compound & symmetry & theory & result \\
\hline
FeScSe₃ & P1̄ & r2SCAN+rVV10 & net magnetic moment 0.00 μB/atom \\
Ni₂Mn₃O₈ & C2/m & r2SCAN & formation energy -1.76 eV/atom \\